DFT results

| Compound | Space group | Method | Result |
|---|---|---|---|
| ZnAlInSe4 | I-4 | r2SCAN | calculated bandgap energy 2.10 eV |
| CdZnP2S6 | C2 | PBE+D3(BJ) | a-axis length 6.057 Å; b-axis length 10.49 Å; c 6.723 Å; mass density 3.514 g/cc; mean NN distance 2.159 Å; β (conventional cell) 107.2 ° |